First-principles data

1. amorphous MoO3 with 4.1 OH/nm² (model of the native oxide on Mo), bis(dimethylamino)dimethylsilane adsorbed, supercell area 1.46 nm², p_gas = 10 Pa: transition-state theory on rev-vdW-DF2//r2SCAN+rVV10 (remark: not checked against measurements; an electron probably moves on adsorption; one patch of a glass that a learned potential made; the adsorbed molecule is an ion) log10 of the equilibrium fractional coverage by the intact molecule, ignoring reactions (250 °C) -5.4
2. dissociative attachment process e + RhI(CO)3 → I + Rh(CO)3⁻ in the gas phase: CCSD(T)//ωB97X-D3(BJ) (remark: not checked against measurements) thermochemical threshold energy at 0 K 0.37 eV
3. reaction Ti(CH3NCH2)(N(CH3)2)* → Ti(N(CH3)2)* + CH3NCH2* on N/Ti-terminated TiN(100): r2SCAN+rVV10//rev-vdW-DF2 (remark: this method puts whole depositions too far uphill) reaction energy (each species adsorbed separately) 2.29 eV
4. amorphous HfO2 between TiN(001) electrodes with 5.2 more O per nm², O vacancy (4.2 Å into the amorphous HfO2 from the electrode's outer plane; nearest its centre are O at 2.0 Å, Hf at 2.1 Å and O at 2.2 Å) in a stack: PBEsol on r2SCAN geometries (remark: atoms' shifts narrowly missed their lab check; one small model of the interface; the stack has a lower, rebuilt form; includes a wider rearrangement of the stack) initial-state O 1s binding-energy shift caused by the defect (mean over 2 atoms 2.9 Å from the defect's centre) 0.13 eV, initial-state O 1s binding-energy shift caused by the defect (one atom 3.0 Å from the defect's centre, the lower in value of 2 sorts there) -0.25 eV, initial-state O 1s binding-energy shift caused by the defect (one atom 3.0 Å from the defect's centre, the higher in value of 2 sorts there) 0.18 eV, initial-state Hf 4f binding-energy shift caused by the defect (one atom 3.3 Å from the defect's centre) -0.01 eV, initial-state O 1s binding-energy shift caused by the defect (one atom 3.4 Å from the defect's centre) 0.65 eV, initial-state Hf 4f binding-energy shift caused by the defect (one atom 3.5 Å from the defect's centre) 0.16 eV
5. Ir(111) clean surface, reaction N2H4 → NH2* + NH2* (dissociative adsorption), surface supercell of 1.02 nm²: rev-vdW-DF2//r2SCAN+rVV10 (remark: r2SCAN+rVV10 missed its lab check on barriers) activation barrier (from the adsorbed state) 0.25 eV, transition-state energy (relative to the separated reactants) -1.34 eV, reverse barrier 0.35 eV
6. gas-phase dissociative ionization e⁻ + V(OMe)2 → V(OMe) + OCH3⁺ (rearranged) + 2 e⁻: r2SCAN-D4//ωB97X-D3(BJ) (remark: not checked against measurements) thermochemical threshold energy at 0 K 12.07 eV
7. amorphous In-Ga-Zn-O (In:Ga:Zn = 3:1:2), Ga atom (neighbours O at 1.87, 1.90, 1.93, 1.95 and 2.11 Å; nearest metal Zn at 3.03 Å), sample 1, generated by quenching, no defect introduced: LAK ΔSCF on r2SCAN geometries (remark: not checked against measurements; a learned potential made the glass) core-level Ga 2p binding-energy shift (relative to its element's mean in the defect-free film) -0.21 eV
8. Ag/Ag(1 ML)/Pt(111) with the overlayer pseudomorphic, single adatom: transition-state theory on PBEsol (remark: not checked against measurements; the added element's arrangement is assumed; only a scale, as the barrier is under 3 kT) rate per path of hopping in the easiest direction (25 °C) 1.2e+11 s⁻¹, rate per path of hopping in the easiest direction (100 °C) 1.9e+11 s⁻¹, rate per path of hopping in the easiest direction (250 °C) 3.3e+11 s⁻¹, rate per path of hopping in the easiest direction (400 °C) 4.5e+11 s⁻¹
9. C2H4 on Ru(10-15): RPBE//rev-vdW-DF2 (remark: the same calculation in rev-vdW-DF2 missed its lab check) adsorption energy (negative if bound) -1.10 eV, formation energy (against CH4(g) and H2(g)) 1.33 eV
10. bare RuAl(110), Si atom (bonded to 3 C and Cl) of intact adsorbed SiMe3Cl, coverage 1.00 per nm²: r2SCAN ΔSCF on r2SCAN+rVV10 geometries (remark: not checked against measurements; at best metastable, as a reacted form is lower; the hole is probably overscreened in this small cell) core-level Si 2p3/2 binding-energy shift (relative to Si bonded to 3 C and Cl in gaseous SiMe3Cl, after adding the adsorbate-free surface's work function) -0.70 eV, final-state (screening) part of the Si 2p3/2 shift (relative to Si bonded to 3 C and Cl in gaseous SiMe3Cl, after adding the adsorbate-free surface's work function) -1.89 eV
11. P42/nmc-phase HfO2 whose cation sites are 12.5% La and whose O sites are 3.12% vacant, the vacancies compensating the dopant, polar-phase (111) in-plane lattice, ε∥ = 0%, this phase in its lowest-energy epitaxial orientation, single quasirandom Hf28La4O62 supercell: DFT (PBEsol) (remark: not checked against measurements; the tetragonal cell is distorted, and is tetragonal only on average; nearer to cubic than to tetragonal) mean optical permittivity 5.08
12. lithium silver germanide (LiAg2Ge) (No. 225), relaxed using the r2SCAN functional: HSE06 + Boltzmann transport with a constant relaxation time (remark: the same calculation in r2SCAN missed its lab check on Hall coefficients for a constant mean free path) ordinary weak-field Hall coefficient at 295 K (negative if electron-like) 1.97 ×10⁻¹⁰ m³/C
13. TiTaN2 (I41/amd), Li migration by the interstitial mechanism, an ordered alloy: r2SCAN meta-GGA (remark: not checked against measurements) migration barrier (in all three dimensions) 1.31 eV, solution energy at the highest saddle (against bulk Li) 4.84 eV
14. Cl interstitial defect in a low-density amorphous InGaZnO4 network (4.75 g cm⁻³), charge -1, as a chloride ion, with Cl bonded to Zn at 2.36 Å, Zn at 2.37 Å: r2SCAN meta-GGA (remark: a learned potential made the glass) highest harmonic wavenumber of the defect's atoms, with the host held 239 cm-1, Bader charge of that Cl -0.65 e
15. otherwise H-covered Si(001)-2×1 with rebonded SB steps, reaction Si3H8(g) → Si2H5* + SiH3* (dissociative adsorption) at two neighbouring rebonded atoms at a step's foot (bare Si and bare Si), 4.73 nm² cell: transition-state theory on HSE06-D3(BJ)//r2SCAN+rVV10 (remark: r2SCAN+rVV10 missed its lab check on barriers; a barrierless path may exist) log10 of the rate constant of crossing the barrier in s⁻¹ (from the adsorbed state, 1000 °C) 11.4
16. gaseous AcOMe, name: methyl acetate: ωB97X-D3(BJ) C-H bond length 1.091 Å, shortest C-O bond length 1.203 Å, longest C-O bond length 1.432 Å, C-C bond length 1.505 Å